Simulation summary

We ran r²SCAN on a Si vacancy near the interface of SiO2 on Si(001) (model 3) (3.3 Å into the Si from interface 2, at a site bonded to 4 Si) (remark: one site in one model; the defect moves or rebonds away from this site; a nearby site is lower; a lower state of another sort isn't counted; the same calculation in HSE06 missed its lab check) and found that its +1/-2 trap level above the silicon valence band edge is 0.38 eV.